Calculated properties

At the HSE06-D3(BJ) level, the band of the O-H stretch of hydrogen-bonded OH bonded to Hf and Si (one mode per cell) at the reacting site before the step O-HfBr3* + H2S → O-HfBr2(SH)* + HBr (earlier: HfBr4 binds at O-H and loses Br as HBr) on α-cristobalite SiO2(101) with a single-silanol density of 4.9 nm⁻² (cell area 1.6 nm²) (remark: such values missed their lab check in r2SCAN+rVV10) shows a harmonic frequency of 3635 1/cm.
According to rev-vdW-DF2, the band of the Si-H stretch of SiH bonded to three Si (2 modes per cell) beside the reacting site before the step B2H6(g) → BH3* + BH3(g) (at two neighbouring top atoms (bare Si and bare Si)) on H/Si(111) (H-capped everywhere but the reacting site) (cell area 1.2 nm²) has an intensity-weighted mean harmonic frequency of 2072 1/cm.
According to r2SCAN meta-GGA, N on O's site next to Sn on Hf's site in monoclinic HfO2 [P21/c] (charge +2, at a 3-fold site of O, C1 symmetry, local vibrational mode: the only one, mainly a stretch of O-N) (remark: its lab check passed, but had no case like this) has a harmonic vibrational frequency of 973 1/cm, a localised-mode wavenumber in the harmonic approximation for ¹⁵N rather than ¹⁴N on the defect's N site of 955 1/cm and a harmonic vibrational frequency with ¹⁸O substituted for ¹⁶O at an O site 1.40 Å from the defect N atom of 949 1/cm.
At the DFT (PBEsol) level, the band of the Zn-C stretch of CH2 bonded to C and Zn (mixed with the Ga-O stretch of O bonded to Ga, In and Zn; one mode per cell) at the reacting site before the step O-H* + O-ZnEt* → (O)2Zn* + C2H6 (earlier: ZnEt2 binds at O-H and loses Et as C2H6) on a-InGaZnO4 (6.9 OH/nm²) (cell area 1.2 nm²) (remark: such values missed their lab check in r2SCAN+rVV10; one small patch, and a learned potential made the glass) shows a harmonic frequency of 531 1/cm.
According to r²SCAN+rVV10, the band of the N-H stretch of hydrogen-bonded NH bonded to Hf and Si (one mode per cell) at the reacting site after the step N-H* + HfCl4 → N-HfCl3* + HCl on β-Si3N4(10-10) with 4.5 NH2 and 4.5 NH per nm² (1.3 nm² cell) (remark: such values missed their lab check in r2SCAN+rVV10; the product may have lower forms) has a harmonic frequency of 3400 1/cm and an ω_harm (D in place of H) of 2484 1/cm.
At the DFT (PBEsol) level, the band of the skeletal bend at N bonded to two C and two Ru (mixed with the skeletal bend at Ru bonded to N and 9 Ru; the 3rd highest in wavenumber of 3 such; one mode per cell) at the reacting site before the step NMe2* → NMe* + CH3* (earlier: NMe2 is adsorbed alone) on bare Ru(0001) (1.0 nm² cell) (remark: such values missed their lab check in r2SCAN+rVV10) shows a harmonic frequency of 302 1/cm.